1. three-coordinated Si bonded to one Ge, one O and one Si near the interface of HfO2/SiO2 on Si0.75Ge0.25(001) biaxially strained to Si, 0.6 Å into the Si0.75Ge0.25 from interface 1, the upper (001) face of Si0.75Ge0.25 against SiO2: HSE06 hybrid DFT (remark: one site in one model; this method failed its lab check on Si and SiC) U_eff (q = 0) 0.86 eV
2. amorphous InGaZnO4 (cooled at 270 K/ps), O atom (bonded to 1 In, 1 Ga and 1 Zn; 3.78 Å from the defect) at interstitial H (charge -1; as a hydroxyl; nearest metals Zn at 2.1 Å, Ga at 2.3 Å, Ga at 2.5 Å, In at 2.9 Å and In at 3.2 Å): HSE06 on r2SCAN geometries (remark: such values missed their lab check; a learned potential made the glass; metals trap two of the electrons, and in HSE06 such forms are almost never as stable as charge +1; includes a lasting rearrangement of the glass) nuclear quadrupole coupling constant C_Q of ¹⁷O 6.50 MHz
3. Ruddlesden-Popper Sr4Ti3O10, stress-free, space group Cmce, the ideal Ruddlesden-Popper cell's axes a ≤ b: DFT-LDA (remark: the same calculation in PBEsol on the r2SCAN+rVV10 structure missed its lab check) high-frequency dielectric constant along a 5.76, clamped-ion permittivity along the b axis 5.76, clamped-ion dielectric constant in the c direction 5.53
4. Pd2Al3 in P-3m1, Pd on Al's site paired with one Al vacancy: RPBE (remark: the same calculation in r2SCAN missed its lab check on diffusion in compounds; its lowest form is 2 × Al vacancy plus Pd interstitial) effective E_f of the defect in stoichiometric material at 300 °C 3.53 eV